* amorphous HfO2 with 6.7 OH per nm², Ge atom (in Cl3Ge; bonded to 3 Cl, and to O of the surface) of reacted GeCl4 (split into Cl3Ge (on O) and Cl (on Hf)), coverage 0.84 per nm²: r2SCAN+rVV10 (remark: one small patch, and a learned potential made the glass; other products may be lower) length of the shortest germanium–chlorine bond 2.11 Å, max. Ge-Cl bond distance 2.16 Å, Ge–O bond length to the surface 1.72 Å, height along the surface normal, measured from the adsorbate-free slab's topmost heavy atom 1.7 Å